Simulation summary

4H-silicon carbide, W at an interstitial site (W_i), total magnetic moment 1 μB for q = +3 and 0 μB for q = +2 | DD-r2SCAN (remark: such values missed their lab check) | lattice relaxation energy in charge state +3, starting from the relaxed structure of charge state +2: 0.39 eV | Huang–Rhys factor for lattice relaxation after the charge-state change +2 → +3, evaluated in charge state +3: 11 | effective vibrational energy ħΩ of the charge +3 state along the +3/+2 configuration coordinate: 28 meV | lattice relaxation energy in charge state +2, starting from the relaxed structure of charge state +3: 0.43 eV | Huang–Rhys factor for lattice relaxation after the charge-state change +3 → +2, evaluated in charge state +2: 12 | effective vibrational energy ħΩ of the charge +2 state along the +3/+2 configuration coordinate: 30 meV
Ru (ruthenium) (space group No. 194), free-standing 0.49 nm diameter [0001] nanowire, 6 atoms per period | r2SCAN | fraction of bulk bonds broken in the ideal cut (bond cutoff 3.17 Å): 50 % | undercoordinated atom fraction (as cut, before relaxation): 100 %